Calculated properties

With DFT-LDA, we obtain for Sr-site-substituted SrTiO3 in the perovskite structure (4 Ba per 8 f.u.) (one quasi-random cell, (110) film at -2% biaxial strain, space group Ama2, pseudocubic axes a ≤ b) (remark: the same calculation in r2SCAN+rVV10 missed its lab check; for one orientation of the dopants; the cell is polar, so this may be a frozen ferroelectric's response; r2SCAN+rVV10 missed a lab check of how strain shifts anatase's soft mode; omits the quantum motion that keeps real SrTiO3 non-polar) a soft phonon frequency for polarization along a of 97 1/cm, a soft-mode frequency ω_s in the b direction of 97 1/cm, a soft-mode wavenumber along c of 106 1/cm, a relative weight of the soft mode in the phonon part of the permittivity (E ∥ a) of 0.15, a Δε_soft/ε_ion along b of 0.15 and a relative weight of the soft mode in the phonon part of the permittivity (E ∥ c) of 0.10. Calculations on the C_Si–S_O pair in quartz (SiO2) [P3221] (charge -1, spin 1/2, about C1 symmetry, nucleus: O with 1 C at 1.36 Å and 1 Si at 1.63 Å, 1.36 Å from the atom with the most spin) with r2SCAN on HSE06 geometries (remark: a lower, rearranged state exists; in a test radical the isotropic part was over 25% off the all-electron value) yield an isotropic part of the ¹⁷O hyperfine tensor of -18.7 MHz and an anisotropic part b of the ¹⁷O hyperfine interaction (A∥ = a_iso + 2b) of -17.7 MHz. Calculations on the reaction ScI* → Sc* + I* on Sc/Si-terminated ScSi(010) (axes c < a < b) with harmonic transition-state theory on rev-vdW-DF2 (remark: this method missed its lab check on barriers) yield a log10 k_fwd (s⁻¹) at 200 °C of 6.0, a log10 k_fwd (s⁻¹) at 300 °C of 7.1, a log10 k_fwd (s⁻¹) at 400 °C of 7.8 and a lg(k_rev/s⁻¹) at 300 °C, site-normalised, unit coverages of 10.1. With ωB97X-D3(BJ), we obtain for gaseous Ir(CH2CHCHCH2)I a magnitude of the dipole moment of 4.28 D.